Calculated properties

ScZr2Co in #62, (301) face, non-spin-polarized
functional: r2SCAN meta-GGA
work function: 3.51 eV

zeta′-Ag2Ga, (10-10) face
functional: r2SCAN meta-GGA
work function: 4.45 eV

ZrTaN2 in #123, (110) face
functional: r²SCAN+rVV10
work function: 2.60 eV

Tb5Zn4Tl in P4/mmm, (105) surface
functional: r2SCAN meta-GGA
work function: 3.59 eV

Nb2Ni7 in #12, (26-1) face, non-spin-polarized
functional: r2SCAN meta-GGA
work function: 4.29 eV

Ni25Si9 in P-3, (10-10) surface, no spin
functional: r2SCAN meta-GGA
work function: 4.94 eV

Ni2HfGe in #63, (131) face, non-spin-polarized
functional: r2SCAN meta-GGA
work function: 4.32 eV

NiRu in #123, (101) face, non-spin-polarized
functional: r2SCAN meta-GGA
work function: 5.13 eV

La5As4Te in #71, (105) face
functional: r²SCAN+rVV10
work function: 3.15 eV

PdGa6 in #63, (350) face
functional: r2SCAN meta-GGA
work function: 4.23 eV

Mn3RuAl4 in Pmma, (100) surface
functional: r2SCAN meta-GGA
work function: 4.74 eV

NaAl12 in #139, (110) face
functional: r2SCAN meta-GGA
work function: 3.61 eV

Mn2Al2Ge in #12, (310) face
functional: r2SCAN meta-GGA
work function: 4.53 eV

TaAs in I41md, (110) surface
functional: r2SCAN meta-GGA
work function: 4.13 eV

Pd2CuGa6 in #164, (10-10) face
functional: r2SCAN meta-GGA
work function: 4.25 eV

MgNi2Sb in #194, (10-12) face, non-spin-polarized
functional: r2SCAN meta-GGA
work function: 4.14 eV

scandium monotelluride in #194, (10-10) face
functional: r2SCAN meta-GGA
work function: 3.48 eV

TbNb2N4 in #63, (130) face
functional: r2SCAN meta-GGA
work function: 2.71 eV

L12 CoPt3, (221) face
functional: r²SCAN+rVV10
work function: 5.16 eV

Hf5NbN6 in #12, (10-1) face
functional: r2SCAN meta-GGA
work function: 2.19 eV

Sc4AgIn3 in #123, (110) face
functional: r2SCAN meta-GGA
work function: 3.81 eV

Nd3B2N4 in #71, (110) face
functional: DFT (PBEsol)
work function: 2.58 eV

bcc chromium metal, (100) face
functional: r2SCAN meta-GGA
work function: 3.73 eV
lab value: work function 4.46 eV (single crystal, (100) face)

Rh6AgIn5 in #65, (100) face
functional: r2SCAN meta-GGA
work function: 4.58 eV